DFT results

At the GGA-PBEsol level, NaLuSO (Fdd2) (remark: doubtful: the cell's symmetry or starting geometry may have kept it from a lower structure) shows a volume of 16.8 Å³/atom.

According to vdW-DF3-opt2, neutral Cu in an interstitial position (Cu_{i}) in In5GaP2Sb4 (Cm, #8) (24-atom simulation cell, with respect to the elemental phases) (remark: doubtful: it includes the strain energy of another functional's geometry) has a formation energy of 1.28 eV.

According to PET-OMat-S (machine-learned potential), MgHf2Pt4Zn (R-3m) (remark: without LO-TO splitting) has a highest zone-center phonon frequency of 280 cm-1.

At the HSE level, a neutral Pt monovacancy (V_{Pt}) in BaPt2As2 (I4/mmm, #139) (periodic cell with 25 atoms) shows a density of states within about 0.4 eV of the Fermi level of 0.326 states/eV per atom.

At the SevenNet-0 (machine-learned potential) level, CuIrS2 (P21/m, #11) shows a volume of 18.7 Å³/atom.

According to GGA-PBEsol, Ca2MnO4 (Pbam, #55) has a shear modulus (Hill average) of 74.76 GPa, a Young's modulus (Hill average) of 189.2 GPa, a largest spin moment on one atom of 2.571 μB, a Poisson's ratio (Hill average) of 0.265, a longitudinal speed of sound in a polycrystal of 7.548 km/s and a transverse speed of sound in a polycrystal of 4.267 km/s. As measured, Ca2MnO4 (K2NiF4 type) has an ordered moment of 2 μB (for Mn, neutron diffraction).

According to HISS, the (110) NiBi2 surface (Pa-3, #205) (9.2 Å thick film) (remark: doubtful: it includes the strain energy of another functional's geometry) has a surface energy of 0.55 J/m2.

At the GGA-PBEsol level, a neutral Co monovacancy (V_{Co}) (11-fold site) in CaCo6Sb4 (P-6m2, #187) (periodic cell with 33 atoms) shows a density of states within about 0.4 eV of the Fermi level of 0.796 states/eV per atom, a spin polarisation near the Fermi level of -5.44 %, a net spin moment of the cell of 2.126 μB and a largest spin moment on one atom of 0.326 μB.